DFT results

With DFT (r2SCAN), we obtain for Pt4RhRu4 in I4/mmm a states at the Fermi level per eV per atom of its element (Ru 4d) of 1.16, a states at the Fermi level per eV per atom of its element (Rh 4d) of 1.05 and a states at the Fermi level per eV per atom of its element (Pt 5d) of 0.51.
With DFT (r2SCAN), we obtain for HoRh6Ge4 in P-6m2 an electrons per atom (filled shells, Ho 5d) of 2.0, a band centre from the Fermi level (filled shells, Ho 5d) of -3.00 eV, an electrons per atom (filled shells, Rh 4d) of 8.4, a band centre from the Fermi level (filled shells, Rh 4d) of -2.70 eV, an electrons per atom (filled shells, Ge 4s) of 1.3 and a band centre from the Fermi level (filled shells, Ge 4s) of -9.52 eV.
With r2SCAN+rVV10, we obtain for CuSr in P6_3/mmc an absorption of a small sphere in water (400 to 700 nm) of 44 μm²/μm³ and an absorption of a small sphere in water (700 to 1350 nm) of 7.6 μm²/μm³.
With DFT (r2SCAN), we obtain for AlNiSc2 in Pmm2 a states at the Fermi level of 0.43 per eV per atom.
Calculations on Ca4O10Ti3 in Pbca with DFT (r2SCAN) yield a distance to the next valence band of 0.00 eV.
With DFT (r2SCAN), we obtain for ScMgAu2Al2 in P-3m1 a field gradient Vzz (Sc) of -0.49 ×10²¹ V/m², a field gradient's asymmetry (Sc) of 0.00, a quadrupole coupling size (Sc) of 2.61 MHz, a highest NQR line (Sc) of 0.559 MHz, a field gradient Vzz (Mg) of -0.92 ×10²¹ V/m² and a field gradient's asymmetry (Mg) of 0.00.
Calculations on TiGeSe3 in Pnma with r2SCAN+rVV10 yield a field gradient Vzz (Ti) of -1.65 ×10²¹ V/m², a field gradient's asymmetry (Ti) of 0.51, a quadrupole coupling size (Ti) of 9.87 MHz, a highest NQR line (Ti) of 2.06 MHz, a field gradient Vzz (Ge) of -5.10 ×10²¹ V/m² and a field gradient's asymmetry (Ge) of 0.46.
With DFT (r2SCAN), we obtain for Ba2GeIn in P2_1/m an energy above hull of 22 meV/atom, a cohesive energy of 3.23 eV/atom and a density of 5.12 g/cm³.
With DFT (r2SCAN), we obtain for Ga9InMg2 in P4/mmm (remark: elastically unstable) an elastic constant (C11) of 73.1 GPa, an elastic constant (C12) of 43.8 GPa, an elastic constant (C13) of 51.2 GPa, an elastic constant (C33) of 68.1 GPa, an elastic constant (C44) of -4.2 GPa and an elastic constant (C66) of 15.2 GPa.
With DFT (r2SCAN), we obtain for Ca2GeO4 in P2_1/c an electron mass (at 4° from the normal to the bc plane) of 0.45 m_e, an electron mass (along b) of 0.46 m_e and an electron mass (at 4° from c) of 0.47 m_e.
Calculations on Br7Cs2RbSr2 in I4/mmm with r2SCAN+rVV10 yield an electron density of states mass of 0.39 m_e, an effective density of conduction states at 300 K of 6.1e+18 per cm³, a distance to the next conduction band of 0.57 eV, a hole mass of 5.0 m_e, a hole density of states mass of 6.9 m_e and an effective density of valence states at 300 K of 4.5e+20 per cm³.
With DFT (r2SCAN), we obtain for BaPdIrO6 in P312 a mean Bader charge (Ba) of 1.71 e, a mean Bader charge (Pd) of 1.53 e, a mean Bader charge (Ir) of 2.25 e and a mean Bader charge (O) of -0.91 e.
With DFT (r2SCAN), we obtain for GaMg14Ni in Amm2 a states at the Fermi level per eV per atom of its element (Ni 3d) of 0.46, a states at the Fermi level per eV per atom of its element (Ga 4s) of 0.11 and a states at the Fermi level per eV per atom of its element (Ga 4p) of 0.39.
With DFT (r2SCAN), we obtain for Hf2Zr in Cmcm a wavelength (dip in reflectance) of 670 nm and a reflectance (dip in reflectance) of 56 %.
With DFT (r2SCAN), we obtain for AgPt4 in Immm an absorption of a small sphere in water (400 to 700 nm) of 14 μm²/μm³ and an absorption of a small sphere in water (700 to 1350 nm) of 2.3 μm²/μm³.
With DFT (r2SCAN), we obtain for AsCu5Sn in P4/mmm a states at the Fermi level per eV per atom of its element (Cu 3d) of 0.11, a states at the Fermi level per eV per atom of its element (Sn 5s) of 0.078, a states at the Fermi level per eV per atom of its element (Sn 5p) of 0.47, a states at the Fermi level per eV per atom of its element (As 4s) of 0.023 and a states at the Fermi level per eV per atom of its element (As 4p) of 0.42.